Simulation summary

When charge-compensated Y-doped tetragonal HfO₂ (P42/nmc) with Y on 6.25% of cation sites and vacancies on 1.56% of O sites (on a (111) polar-phase template at +3% epitaxial strain, in its own energetically favored orientation, one Hf₃₀Y₂O₆₃ quasirandom configuration) is calculated with r²SCAN+rVV10 (remark: the tetragonal cell is distorted, and is tetragonal only on average), the ρ is 9.949 g/cm3 and the effective polar-mode frequency is 252 cm-1.
When polar orthorhombic (Pca21) ZrO2 with In on 6.25% of the cation sites and Ta on 6.25% of the cation sites (stress-free, one quasi-random Zr28In2Ta2O64 cell) is calculated with r²SCAN+rVV10, the ρ is 6.402 g/cm3 and the effective polar-mode frequency is 304 cm-1.
We ran rev-vdW-DF2 on solid Ba(C13H22N)2 (C13H22N has SMILES Cc1c(C)c(CCN(C)C)[c-](C)c1C) (molecular crystal, space group R-3c, 6 formula units per primitive cell) and found that its mass density is 1.346 g/cm3, its lattice constant a is 16.931 Å and its lattice constant c is 46.686 Å.
We ran r²SCAN+rVV10 on charge-compensated Gd-doped tetragonal ZrO₂ (P42/nmc) with Gd on 6.25% of cation sites and vacancies on 1.56% of O sites (on a (001) polar-phase template at -1% epitaxial strain, in its own energetically favored orientation, one Zr₃₀Gd₂O₆₃ quasirandom configuration) and found that its ρ is 6.251 g/cm3 and its effective polar-mode frequency is 231 cm-1.
We ran r²SCAN+rVV10 on wurtzite-type Ga₀.₇₅Sc₀.₂₅N with boron substituted on 4.17% of the cation sites (relaxed lattice parameters and positions (zero stress), one Ga₃₄Sc₁₂B₂N₄₈ SQS, no configurational averaging) and found that its ρ is 5.322 g/cm3, its effective polar-mode frequency perpendicular to the c-axis is 547 cm-1 and its effective polar optical phonon frequency parallel to the c axis is 476 cm-1.
When tetragonal (P42/nmc) ZrO2 with Ge on 6.25% of the cation sites (clamped to the polar phase's (001) plane at +1% biaxial strain, in its own lowest orientation, one quasi-random Zr30Ge2O64 cell) is calculated with r²SCAN+rVV10 (remark: the tetragonal cell is distorted, and is tetragonal only on average), the ρ is 5.904 g/cm3 and the effective polar-mode frequency is 248 cm-1.
When randomly placed Ti vacancies in TiN [Fm-3m] (12.0 per 100 lattice sites, or 24% of the Ti sites) is calculated with GGA-PBEsol, the mass density is 4.54 g/cm3 and the ΔV/V0 vs. the defect-free crystal with equal site count (uncertainty ≥ 0.5 percentage points) is -1.3 %.
We ran r²SCAN+rVV10 on Lu-Nb co-doped m-HfO₂ (P21/c), 12.5 cat% Lu and 12.5 cat% Nb (relaxed lattice parameters and positions (zero stress), one Hf₂₄Lu₄Nb₄O₆₄ SQS, no configurational averaging) and found that its ρ is 9.638 g/cm3 and its effective polar-mode frequency is 336 cm-1.
We ran r²SCAN+rVV10 on charge-compensated Ba-doped tetragonal Hf₀.₅Zr₀.₅O₂ (P42/nmc) with Ba on 3.12% of cation sites and vacancies on 1.56% of O sites (on a (111) polar-phase template at 0% epitaxial strain, in its own energetically favored orientation, one Zr₁₆Hf₁₅BaO₆₃ quasirandom configuration) (remark: the tetragonal cell is distorted, and is tetragonal only on average) and found that its ρ is 8.116 g/cm3 and its effective polar-mode frequency is 239 cm-1.
We ran GGA-PBEsol on site-exchange disorder in monoclinic CuAl [C2/m, no. 12] (LRO parameter 0.76, ordered = 1, random = 0) and found that its mass density is 5.45 g/cm3 and its ΔV/V0 vs. the defect-free crystal with equal site count (uncertainty ≥ 0.5 percentage points) is 1.3 %.
When Mo randomly substituted for Si in tetragonal molybdenum disilicide [I4/mmm, no. 139] (9% of Si sites, equivalent to 5.8 per 100 total lattice sites) is calculated with GGA-PBEsol, the mass density is 6.68 g/cm3 and the ΔV/V0 vs. the defect-free crystal with equal site count (uncertainty ≥ 0.5 percentage points) is 2.3 %.
When tetragonal (P42/nmc) HfO2 with Al on 6.25% of the cation sites and compensating vacancies on 1.56% of the O sites, with the dopants filling adjacent cation planes in turn, normal to the polar phase's c axis (stress-free, Hf30Al2O63 cell) is calculated with r²SCAN+rVV10 (remark: the tetragonal cell is distorted, and is tetragonal only on average), the ρ is 10.123 g/cm3 and the effective polar-mode frequency is 264 cm-1.
We ran r²SCAN+rVV10 on monoclinic (P21/c) ZrO2 with Y on 6.25% of the cation sites and Nb on 6.25% of the cation sites (clamped to the polar phase's (001) plane at 0% biaxial strain, in its own lowest orientation, one quasi-random Zr28Y2Nb2O64 cell) and found that its ρ is 5.864 g/cm3 and its effective polar-mode frequency is 342 cm-1.
When site-exchange disorder in cubic rhodium aluminide [Pm-3m, no. 221] (LRO parameter 0.75, ordered = 1, random = 0) is calculated with GGA-PBEsol, the mass density is 7.98 g/cm3 and the ΔV/V0 vs. the defect-free crystal with equal site count (uncertainty ≥ 0.5 percentage points) is 3.1 %.
When wurtzite-type ZnO with cadmium substituted on 25% of the cation sites ((0001) film, equibiaxial strain +2%, one SQS realization, cell contents Zn₃₆Cd₁₂O₄₈) is calculated with r²SCAN+rVV10, the ρ is 6.031 g/cm3, the effective polar-mode frequency perpendicular to the c-axis is 377 cm-1 and the effective polar optical phonon frequency parallel to the c axis is 332 cm-1.
We ran GGA-PBEsol on Co lattice sites left vacant at random in cubic cobalt aluminide [Pm-3m, no. 221] (12% of Co sites, equivalent to 6.1 per 100 total lattice sites) and found that its mass density is 5.86 g/cm3 and its ΔV/V0 vs. the defect-free crystal with equal site count (uncertainty ≥ 0.5 percentage points) is -0.6 %.
We ran rev-vdW-DF2 on solid Rh(acac)3 (molecular crystal, space group P21/c, 4 formula units per primitive cell, hypothetical packing copied from the Cr analogue) and found that its mass density is 1.663 g/cm3, its lattice parameter along the unique axis is 7.379 angstrom and its lowest optical phonon frequency ω_opt(Γ) is 14 cm-1.
We ran r²SCAN+rVV10 on monoclinic (P21/c) ZrO2 with Zn on 3.12% of the cation sites and compensating vacancies on 1.56% of the O sites (clamped to the polar phase's (111) plane at +2% biaxial strain, in its own lowest orientation, one quasi-random Zr31ZnO63 cell) and found that its ρ is 5.962 g/cm3 and its effective polar-mode frequency is 335 cm-1.
When V,N-codoped t-Hf₀.₅Zr₀.₅O₂ (P42/nmc) with 12.5% V on the cation sublattice and 6.25% N on the anion sublattice (relaxed lattice parameters and positions (zero stress), one Hf₁₄Zr₁₄V₄O₆₀N₄ SQS, no configurational averaging) is calculated with r²SCAN+rVV10 (remark: the tetragonal cell is distorted, and is tetragonal only on average), the ρ is 7.787 g/cm3 and the effective polar-mode frequency is 243 cm-1.
We ran GGA-PBEsol on Os lattice sites left vacant at random in tetragonal Os₂Al₃ [I4/mmm, no. 139] (15% of Os sites, equivalent to 6.0 per 100 total lattice sites) and found that its mass density is 9.93 g/cm3 and its ΔV/V0 vs. the defect-free crystal with equal site count (uncertainty ≥ 0.5 percentage points) is -0.8 %.
We ran r²SCAN+rVV10 on polar orthorhombic Hf₀.₅Zr₀.₅O₂ (space group Pca2_1) with 6.25% of the cations replaced by La and 6.25% by P (relaxed lattice parameters and positions (zero stress), one Hf₁₄Zr₁₄La₂P₂O₆₄ SQS, no configurational averaging) (remark: the polar phase is strongly distorted; a more distorted form of the stress-free polar phase is lower) and found that its ρ is 7.740 g/cm3 and its effective polar-mode frequency is 221 cm-1.
When HfO₂:Sr (9.38 cat%) in the monoclinic P21/c phase with compensating V_O on 4.69% of sites (relaxed lattice parameters and positions (zero stress), one Hf₂₉Sr₃O₆₁ SQS, no configurational averaging) is calculated with r²SCAN+rVV10, the ρ is 9.460 g/cm3 and the effective polar-mode frequency is 328 cm-1.
We ran r²SCAN+rVV10 on wurtzite-type AlN with antimony substituted on 33.3% of the cation sites (relaxed lattice parameters and positions (zero stress), one Al₃₂Sb₁₆N₄₈ SQS, no configurational averaging) and found that its ρ is 4.869 g/cm3.
We ran r²SCAN+rVV10 on Ta,N-codoped t-ZrO₂ (P42/nmc) with 6.25% Ta on the cation sublattice and 3.12% N on the anion sublattice (relaxed lattice parameters and positions (zero stress), one Zr₃₀Ta₂O₆₂N₂ SQS, no configurational averaging) and found that its ρ is 6.353 g/cm3 and its effective polar-mode frequency is 208 cm-1.
When B randomly substituted for Si in orthorhombic nickel monosilicide [Pnma, no. 62] (12% of Si sites, equivalent to 6.2 per 100 total lattice sites) is calculated with GGA-PBEsol (remark: a cell changed shape, which a film might not allow), the mass density is 6.18 g/cm3 and the ΔV/V0 vs. the defect-free crystal with equal site count (uncertainty ≥ 0.5 percentage points) is -3.9 %.
When polar Pca2₁ Hf₀.₅Zr₀.₅O₂ containing La on 12.5% of cation sites together with compensating O-site vacancies on 3.12% of O sites (relaxed lattice parameters and positions (zero stress), one Hf₁₄Zr₁₄La₄O₆₂ SQS, no configurational averaging) is calculated with r²SCAN+rVV10, the ρ is 7.923 g/cm3 and the effective polar-mode frequency is 268 cm-1.
We ran rev-vdW-DF2 on solid C6H16F4N2Si (SMILES C[N+]1(C)CC[N+](C)(C)[Si-2]1(F)(F)(F)F) (molecular crystal, space group P21, 2 formula units per primitive cell) and found that its mass density is 1.552 g/cm3, its lattice parameter along the unique axis is 10.634 angstrom and its lowest optical phonon frequency ω_opt(Γ) is 37 cm-1.
We ran r²SCAN+rVV10 on wurtzite-type AlN with boron substituted on 8.33% of the cation sites ((0001) film, equibiaxial strain -3%, one SQS realization, cell contents Al₄₄B₄N₄₈) and found that its ρ is 3.458 g/cm3, its effective polar-mode frequency perpendicular to the c-axis is 731 cm-1 and its effective polar optical phonon frequency parallel to the c axis is 648 cm-1.
We ran r²SCAN+rVV10 on ferroelectric orthorhombic (Pca2_1) Hf₀.₅Zr₀.₅O₂ with 1.56% uncompensated oxygen vacancies (per O site) ((001) film, equibiaxial strain 0%, one SQS realization, cell contents Hf₁₆Zr₁₆O₆₃) and found that its ρ is 8.264 g/cm3 and its effective polar-mode frequency is 312 cm-1.
We ran GGA-PBEsol on Si randomly substituted for Zr in orthorhombic zirconium disilicide [Cmcm, no. 63] (9% of Zr sites, equivalent to 2.9 per 100 total lattice sites) (remark: many defects may have changed form on relaxing) and found that its mass density is 4.80 g/cm3 and its ΔV/V0 vs. the defect-free crystal with equal site count (uncertainty ≥ 0.5 percentage points) is 0.3 %.
When Ir lattice sites left vacant at random in orthorhombic iridium monosilicide [Pnma, no. 62] (12% of Ir sites, equivalent to 6.0 per 100 total lattice sites) is calculated with GGA-PBEsol, the mass density is 12.0 g/cm3 and the ΔV/V0 vs. the defect-free crystal with equal site count (uncertainty ≥ 0.5 percentage points) is -2.6 %.
We ran r²SCAN+rVV10 on m-Hf₀.₅Zr₀.₅O₂ (space group P21/c) with substitutional Gd at 3.12% and Ga at 3.12% of cation sites plus charge-compensating vacancies at 1.56% of O sites (relaxed lattice parameters and positions (zero stress), one Hf₁₅Zr₁₅GdGaO₆₃ SQS, no configurational averaging) and found that its ρ is 7.884 g/cm3 and its effective polar-mode frequency is 339 cm-1.